Relaxed structures from a DFT study of the Σ67 (337)[1-10] symmetric tilt grain boundary in rock-salt MgO

They can include metastable forms and reference structures, such as a clean host or a free molecule. Learned potentials proposed many of the starting structures, and made any amorphous part.

One form of the boundary (59 Mg and 59 O atoms), relaxed in r2SCAN:
118
Lattice="2.9725 0 0 1.4863 12.1655 0 0 0.1552 32.2158" pbc="T T T"
O 0 0 0
Mg 1.486 8.543 0.295
O 1.486 4.904 0.503
Mg 1.486 1.265 0.74
O 2.973 9.806 1.058
Mg 2.973 6.182 1.281
O 2.973 2.539 1.496
Mg 1.486 11.067 1.842
O 1.486 7.443 2.07
Mg 1.486 3.803 2.26
O 1.486 0.177 2.586
Mg 2.973 8.738 2.882
O 2.973 5.089 3.081
Mg 2.973 1.434 3.287
O 1.486 9.979 3.633
Mg 1.486 6.369 3.83
O 1.486 2.717 4.006
Mg 2.973 11.224 4.471
O 2.973 7.606 4.642
Mg 2.973 3.966 4.804
O 2.973 0.344 5.232
Mg 1.486 8.892 5.552
O 1.486 5.238 5.708
Mg 1.486 1.646 5.764
O 2.973 10.152 6.183
Mg 2.973 6.57 6.335
O 2.973 2.821 6.457
Mg 1.486 3.978 7.332
O 1.486 7.61 7.292
Mg 1.486 11.05 7.274
O 2.973 4.079 8.747
O 2.973 11.148 8.779
Mg 2.973 7.583 8.851
Mg 1.486 2.939 9.691
O 1.486 6.574 9.798
Mg 1.486 10.26 9.91
O 2.973 1.714 10.306
Mg 2.973 5.309 10.423
O 2.973 8.95 10.542
Mg 1.486 0.456 10.873
O 1.486 4.057 11.329
Mg 1.486 7.661 11.457
O 1.486 11.321 11.63
Mg 2.973 2.79 12.101
O 2.973 6.436 12.291
Mg 2.973 10.058 12.456
O 1.486 1.508 12.814
Mg 1.486 5.171 13.045
O 1.486 8.811 13.21
Mg 2.973 0.262 13.525
O 2.973 3.881 13.858
Mg 2.973 7.516 14.032
O 2.973 11.149 14.257
Mg 1.486 2.616 14.617
O 1.486 6.256 14.833
Mg 1.486 9.885 15.037
O 2.973 1.341 15.372
Mg 2.973 4.981 15.614
O 2.973 8.621 15.801
Mg 1.486 0.078 16.108
O 1.486 3.7 16.415
Mg 1.486 7.34 16.601
O 1.486 10.98 16.844
Mg 2.973 2.436 17.179
O 2.973 6.065 17.383
Mg 2.973 9.705 17.599
O 1.486 1.171 17.958
Mg 1.486 4.805 18.184
O 1.486 8.439 18.358
Mg 1.486 12.058 18.691
O 2.973 3.51 19.006
Mg 2.973 7.15 19.171
O 2.973 10.813 19.402
Mg 1.486 2.263 19.759
O 1.486 5.885 19.925
Mg 1.486 9.53 20.115
O 2.973 1 20.585
Mg 2.973 4.66 20.759
O 2.973 8.263 20.887
Mg 2.973 11.864 21.343
O 1.486 3.37 21.674
Mg 1.486 7.012 21.793
O 1.486 10.607 21.91
Mg 2.973 2.061 22.306
O 2.973 5.747 22.418
Mg 2.973 9.381 22.524
O 1.486 1.172 23.437
Mg 1.486 4.738 23.365
O 1.486 8.242 23.469
Mg 2.973 1.271 24.942
O 2.973 4.711 24.924
Mg 2.973 8.343 24.883
O 1.486 9.5 25.758
Mg 1.486 5.751 25.881
O 1.486 2.169 26.033
O 2.973 7.083 26.508
Mg 2.973 10.674 26.452
Mg 2.973 3.429 26.664
O 1.486 11.977 26.984
Mg 1.486 8.354 27.412
O 1.486 4.715 27.574
Mg 1.486 1.097 27.744
O 2.973 9.604 28.21
Mg 2.973 5.951 28.386
O 2.973 2.342 28.583
Mg 1.486 10.887 28.929
O 1.486 7.232 29.135
Mg 1.486 3.583 29.333
O 2.973 12.143 29.63
Mg 2.973 8.517 29.956
O 2.973 4.877 30.146
Mg 2.973 1.254 30.373
O 1.486 9.782 30.72
Mg 1.486 6.139 30.935
O 1.486 2.515 31.157
Mg 2.973 11.056 31.476
O 2.973 7.416 31.713
Mg 2.973 3.777 31.921

One form of the boundary (58 Mg and 58 O atoms), relaxed in r2SCAN:
116
Lattice="2.9725 0 0 1.4863 12.1655 0 -1.4863 -4.8062 32.5519" pbc="T T T"
Mg 1.486 0 0
O 2.973 8.539 0.283
Mg 2.973 4.9 0.507
O 2.973 1.267 0.76
Mg 1.486 9.803 1.021
O 1.486 6.177 1.275
Mg 1.486 2.552 1.57
O 2.973 11.069 1.81
Mg 2.973 7.43 2.059
O 2.973 3.812 2.287
Mg 0 0.197 2.536
O 1.486 8.719 2.881
Mg 1.486 5.065 3.056
O 1.486 1.425 3.325
Mg 2.973 9.964 3.586
O 2.973 6.386 3.817
Mg 2.973 2.72 4.265
O 1.486 11.197 4.38
Mg 1.486 7.595 4.655
O 1.486 4.025 4.831
Mg 1.486 0.338 5.023
Mg 2.973 5.235 5.535
O 2.973 8.89 5.614
O 2.973 1.445 5.884
Mg 1.486 10.265 6.185
O 1.486 6.423 6.322
O 1.486 -0.832 7.186
Mg 2.973 7.533 7.236
Mg 1.486 1.392 7.305
O 0 1.446 8.708
O 1.486 7.627 8.74
Mg 0 -0.846 8.816
Mg 2.973 6.535 9.717
O 2.973 10.293 9.818
Mg 1.486 1.431 10.152
O 1.486 5.288 10.42
Mg 1.486 8.959 10.412
O 0 0.34 11.024
Mg 2.973 4.116 11.186
O 2.973 7.679 11.367
Mg 1.486 -0.933 11.648
O 1.486 2.768 11.751
Mg 1.486 6.446 12.185
O 1.486 10.003 12.43
Mg 0 1.452 12.688
O 2.973 5.127 12.958
Mg 2.973 8.773 13.153
O 1.486 0.234 13.492
Mg 1.486 3.871 13.721
O 1.486 7.482 13.96
Mg 0 -1.054 14.219
O 0 2.601 14.439
Mg 2.973 6.236 14.745
O 2.973 9.849 14.995
Mg 1.486 1.302 15.248
O 1.486 4.945 15.52
Mg 1.486 8.59 15.754
O 0 0.053 16.031
Mg 0 3.68 16.276
O 2.973 7.306 16.521
Mg 1.486 -1.23 16.798
O 1.486 2.415 17.032
Mg 1.486 6.057 17.304
O 0 -2.49 17.557
Mg 0 1.124 17.807
O 2.973 4.759 18.113
Mg 2.973 8.413 18.333
O 1.486 -0.123 18.592
Mg 1.486 3.488 18.831
O 1.486 7.125 19.06
Mg 0 -1.414 19.398
O 0 2.232 19.593
Mg 2.973 5.907 19.864
O 1.486 -2.643 20.122
Mg 1.486 0.913 20.367
O 1.486 4.592 20.801
Mg 1.486 8.292 20.904
O 0 -0.32 21.184
Mg 0 3.243 21.366
O 2.973 7.019 21.528
Mg 1.486 -1.599 22.139
O 1.486 2.071 22.132
Mg 1.486 5.928 22.4
O 0 -2.934 22.733
Mg 0 0.824 22.834
Mg 2.973 8.205 23.736
O 1.486 -0.268 23.812
O 2.973 5.913 23.844
Mg 1.486 5.967 25.247
Mg 0 -0.173 25.316
O 1.486 8.191 25.366
O 1.486 0.937 26.23
Mg 1.486 -2.905 26.367
O 0 5.914 26.668
O 0 -1.531 26.938
Mg 0 2.124 27.017
Mg 1.486 7.021 27.529
O 1.486 3.334 27.721
Mg 1.486 -0.236 27.897
O 1.486 -3.837 28.172
Mg 0 4.639 28.287
O 0 0.973 28.735
Mg 0 -2.605 28.966
O 1.486 5.935 29.227
Mg 1.486 2.295 29.496
O 1.486 -1.36 29.671
Mg 2.973 7.163 30.015
O 0 3.547 30.265
Mg 0 -0.071 30.493
O 0 -3.71 30.742
Mg 1.486 4.807 30.982
O 1.486 1.182 31.277
Mg 1.486 -2.443 31.531
O 0 6.093 31.792
Mg 0 2.459 32.045
O 0 -1.18 32.268

One form of the boundary (59 Mg and 59 O atoms), relaxed in r2SCAN:
118
Lattice="2.9725 0 0 1.4863 12.1655 0 0 0.2709 32.3668" pbc="T T T"
O 1.486 0 0
Mg 2.973 8.537 0.298
O 2.973 4.902 0.499
Mg 2.973 1.267 0.738
O 1.486 9.808 1.059
Mg 1.486 6.183 1.286
O 1.486 2.536 1.5
Mg 2.973 11.061 1.839
O 2.973 7.444 2.068
Mg 2.973 3.812 2.256
O 2.973 0.178 2.594
Mg 1.486 8.724 2.888
O 1.486 5.082 3.066
Mg 1.486 1.439 3.281
O 2.973 9.987 3.637
Mg 2.973 6.378 3.86
O 2.973 2.706 4.022
Mg 1.486 11.215 4.449
O 1.486 7.609 4.63
Mg 1.486 3.99 4.78
O 1.486 0.34 5.255
Mg 2.973 8.859 5.562
O 2.973 5.217 5.67
Mg 2.973 1.627 5.772
O 1.486 10.192 6.199
Mg 1.486 6.61 6.432
O 1.486 2.827 6.491
Mg 2.973 11.079 7.145
Mg 2.973 3.914 7.188
O 2.973 7.637 7.161
O 2.973 4.127 8.974
O 2.973 11.286 9.017
Mg 2.973 7.621 9.081
Mg 1.486 3.024 9.717
O 1.486 6.644 9.838
Mg 1.486 10.359 9.971
O 2.973 1.768 10.357
Mg 2.973 5.33 10.551
O 2.973 8.995 10.608
Mg 1.486 0.499 10.871
O 1.486 4.121 11.426
Mg 1.486 7.728 11.563
O 1.486 11.369 11.719
Mg 2.973 2.827 12.156
O 2.973 6.497 12.352
Mg 2.973 10.138 12.538
O 1.486 1.568 12.888
Mg 1.486 5.209 13.138
O 1.486 8.865 13.284
Mg 2.973 0.322 13.581
O 2.973 3.941 13.939
Mg 2.973 7.577 14.114
O 2.973 11.206 14.336
Mg 1.486 2.665 14.685
O 1.486 6.315 14.905
Mg 1.486 9.951 15.118
O 2.973 1.399 15.447
Mg 2.973 5.032 15.693
O 2.973 8.677 15.874
Mg 1.486 0.135 16.183
O 1.486 3.759 16.492
Mg 1.486 7.404 16.674
O 1.486 11.037 16.92
Mg 2.973 2.486 17.249
O 2.973 6.122 17.462
Mg 2.973 9.771 17.682
O 1.486 1.231 18.031
Mg 1.486 4.859 18.253
O 1.486 8.495 18.428
Mg 1.486 12.114 18.785
O 2.973 3.571 19.083
Mg 2.973 7.227 19.229
O 2.973 10.868 19.479
Mg 1.486 2.299 19.829
O 1.486 5.939 20.015
Mg 1.486 9.609 20.21
O 2.973 1.067 20.648
Mg 2.973 4.708 20.804
O 2.973 8.316 20.94
Mg 2.973 11.938 21.496
O 1.486 3.442 21.759
Mg 1.486 7.106 21.816
O 1.486 10.668 22.01
Mg 2.973 2.077 22.396
O 2.973 5.792 22.528
Mg 2.973 9.412 22.65
O 1.486 1.151 23.35
Mg 1.486 4.816 23.286
O 1.486 8.31 23.393
Mg 1.486 1.357 25.222
O 1.486 4.8 25.206
Mg 1.486 8.522 25.179
Mg 2.973 5.827 25.935
O 2.973 9.609 25.876
O 2.973 2.244 26.168
Mg 1.486 10.81 26.595
O 1.486 7.219 26.697
Mg 1.486 3.578 26.805
O 2.973 12.096 27.112
Mg 2.973 8.446 27.587
O 2.973 4.827 27.737
Mg 2.973 1.221 27.918
O 1.486 9.73 28.345
Mg 1.486 6.059 28.507
O 1.486 2.449 28.73
Mg 2.973 10.997 29.086
O 2.973 7.354 29.301
Mg 2.973 3.713 29.479
O 1.486 12.259 29.773
Mg 1.486 8.624 30.111
O 1.486 4.993 30.299
Mg 1.486 1.375 30.528
O 2.973 9.901 30.867
Mg 2.973 6.254 31.081
O 2.973 2.628 31.308
Mg 1.486 11.169 31.629
O 1.486 7.535 31.867
Mg 1.486 3.899 32.069

One form of the boundary (114 Mg and 114 O atoms), relaxed in r2SCAN:
228
Lattice="5.945 0 0 1.4863 12.1655 0 -1.4862 -4.7492 32.0113" pbc="T T T"
Mg 1.486 0.001 -0.003
Mg 4.459 -0.001 0.003
O 5.945 8.538 0.245
O 2.972 8.54 0.253
Mg 2.975 4.886 0.515
Mg 5.943 4.887 0.514
O 2.971 1.268 0.787
O 5.946 1.268 0.787
Mg 1.487 9.828 1
Mg 4.458 9.828 1.001
O 1.486 6.172 1.273
O 4.459 6.175 1.268
Mg 1.486 2.519 1.59
Mg 4.459 2.515 1.592
O 2.972 11.076 1.797
O 5.945 11.071 1.792
Mg 2.974 7.448 2.011
Mg 5.944 7.443 2.008
O 2.988 3.812 2.32
O 5.93 3.811 2.32
Mg 0.007 0.199 2.635
Mg 2.965 0.199 2.635
O 1.487 8.707 2.82
O 4.458 8.712 2.82
Mg 1.486 5.038 3.028
Mg 4.459 5.051 3.025
O 4.459 1.447 3.371
O 1.486 1.45 3.382
Mg 5.945 10.007 3.547
Mg 2.973 10.036 3.565
O 2.986 6.347 3.805
O 5.932 6.346 3.803
Mg 2.939 2.649 4.254
Mg 5.979 2.649 4.254
O 1.471 11.202 4.364
O 4.474 11.203 4.364
Mg 1.486 7.594 4.515
Mg 4.459 7.596 4.52
O 1.486 4.046 4.805
O 4.459 3.95 5.076
Mg 4.459 0.317 5.275
O 2.971 8.808 5.445
O 5.947 8.8 5.441
Mg 1.486 0.487 5.547
Mg 2.946 5.203 5.507
Mg 5.971 5.203 5.506
O 3.043 1.579 5.965
O 5.875 1.579 5.965
Mg 1.491 10.21 6.07
Mg 4.453 10.211 6.07
O 1.486 6.41 6.341
O 4.459 6.413 6.338
Mg 4.459 2.544 6.81
O 1.486 -1.013 6.944
O 4.459 -1.028 6.942
Mg 2.974 7.522 6.94
Mg 5.943 7.524 6.941
Mg 4.458 -1.113 8.79
Mg 1.486 -1.028 8.797
O 2.971 7.677 8.778
O 5.946 7.685 8.78
O 4.459 2.693 8.864
Mg 1.487 6.57 9.431
Mg 4.458 6.582 9.432
O 1.496 10.214 9.702
O 4.449 10.214 9.702
Mg 3.098 1.645 9.792
Mg 5.819 1.645 9.792
O 1.486 0.567 10.153
O 2.957 5.303 10.184
O 5.961 5.304 10.183
Mg 2.97 8.879 10.317
Mg 5.948 8.859 10.339
O 4.459 0.354 10.494
Mg 4.459 4.041 10.581
Mg 1.486 4.191 10.951
O 1.487 7.667 11.249
O 4.458 7.676 11.243
Mg -0.034 -0.922 11.384
Mg 3.007 -0.922 11.383
O 0.02 2.759 11.495
O 2.953 2.759 11.495
Mg 2.992 6.421 11.945
Mg 5.925 6.418 11.949
O 5.945 10.047 12.204
O 2.973 10.087 12.178
Mg 1.486 1.558 12.347
Mg 4.459 1.53 12.363
O 1.486 5.136 12.738
O 4.458 5.143 12.732
Mg 1.488 8.769 12.947
Mg 4.457 8.775 12.949
O 0.012 0.275 13.081
O 2.961 0.275 13.081
Mg 2.994 3.907 13.431
Mg 5.924 3.907 13.431
O 2.972 7.514 13.767
O 5.945 7.508 13.77
Mg 1.486 -1.02 13.928
Mg 4.459 -1.031 13.94
O 1.486 2.619 14.147
O 4.459 2.608 14.147
Mg 1.486 6.249 14.508
Mg 4.459 6.248 14.505
O 1.488 9.887 14.731
O 4.457 9.887 14.729
Mg 0.004 1.352 14.934
Mg 2.969 1.351 14.934
O 2.973 4.971 15.28
O 5.945 4.97 15.28
Mg 2.974 8.611 15.514
Mg 5.944 8.608 15.513
O 1.487 0.087 15.688
O 4.459 0.087 15.683
Mg 1.486 3.708 15.997
Mg 4.459 3.709 16.014
O 1.487 7.33 16.328
O 4.459 7.33 16.324
Mg 0.001 -1.192 16.498
Mg 2.971 -1.194 16.498
O 0.001 2.447 16.731
O 2.972 2.446 16.732
Mg 2.976 6.065 17.077
Mg 5.941 6.065 17.077
O 1.488 -2.471 17.282
O 4.457 -2.47 17.281
Mg 1.486 1.168 17.506
Mg 4.459 1.167 17.503
O 1.486 4.809 17.864
O 4.459 4.798 17.864
Mg 1.486 8.448 18.072
Mg 4.459 8.436 18.084
O 0 -0.092 18.241
O 2.973 -0.098 18.245
Mg 0.022 3.509 18.58
Mg 2.951 3.509 18.581
O 2.984 7.142 18.931
O 5.934 7.141 18.93
Mg 1.488 -1.359 19.063
Mg 4.457 -1.352 19.064
O 1.487 2.273 19.279
O 4.459 2.281 19.274
Mg 1.486 5.886 19.648
Mg 4.459 5.858 19.665
O 2.973 -2.67 19.833
O 0 -2.631 19.807
Mg 0.02 0.998 20.062
Mg 2.953 0.995 20.066
O 2.992 4.657 20.516
O 5.926 4.657 20.516
Mg 2.938 8.339 20.629
Mg 5.979 8.339 20.628
O 1.487 -0.259 20.768
O 4.458 -0.251 20.762
Mg 4.459 3.225 21.061
Mg 1.486 3.375 21.431
O 1.486 7.062 21.517
Mg 2.975 -1.462 21.694
Mg -0.003 -1.443 21.672
O -0.015 2.112 21.828
O 2.988 2.114 21.828
O 4.459 6.849 21.858
Mg 0.126 5.771 22.219
Mg 2.847 5.771 22.219
O 1.496 -2.797 22.309
O 4.449 -2.798 22.309
Mg 1.487 0.834 22.579
Mg 4.458 0.846 22.58
O 1.486 4.724 23.147
O -0.001 -0.269 23.231
O 2.974 -0.26 23.233
Mg 4.459 8.444 23.214
Mg 1.487 8.53 23.221
Mg 0.002 -0.107 25.071
Mg 2.971 -0.106 25.071
O 1.486 8.444 25.07
O 4.459 8.429 25.067
Mg 1.486 4.872 25.201
O 1.486 1.003 25.673
O 4.459 1.006 25.671
Mg 1.492 -2.794 25.941
Mg 4.454 -2.794 25.941
O 0.07 5.837 26.046
O 2.902 5.837 26.046
Mg -0.026 2.213 26.505
Mg 2.999 2.213 26.505
Mg 4.459 6.929 26.464
O -0.002 -1.384 26.571
O 2.974 -1.392 26.566
Mg 1.486 7.1 26.737
O 1.486 3.466 26.936
O 4.459 3.37 27.206
Mg 1.486 -0.179 27.492
Mg 4.459 -0.178 27.497
O 1.471 -3.786 27.647
O 4.474 -3.786 27.648
Mg -0.034 4.767 27.758
Mg 3.006 4.767 27.757
O 0.013 1.071 28.208
O 2.96 1.069 28.206
Mg 2.972 -2.619 28.446
Mg 0 -2.591 28.464
O 1.486 5.97 28.64
O 4.459 5.966 28.629
Mg 1.486 2.366 28.987
Mg 4.459 2.379 28.983
O 1.487 -1.295 29.192
O 4.458 -1.29 29.191
Mg 2.98 7.217 29.376
Mg 5.938 7.217 29.376
O 0.015 3.605 29.692
O 2.957 3.605 29.691
Mg 0.001 -0.027 30.004
Mg 2.971 -0.031 30
O 0 -3.655 30.219
O 2.973 -3.659 30.214
Mg 1.486 4.901 30.419
Mg 4.459 4.897 30.421
O 1.486 1.242 30.743
O 4.459 1.245 30.739
Mg 1.487 -2.412 31.01
Mg 4.458 -2.412 31.011
O -0.001 6.149 31.224
O 2.974 6.149 31.224
Mg 0.002 2.53 31.497
Mg 2.97 2.53 31.496
O 0 -1.121 31.766
O 2.973 -1.123 31.759
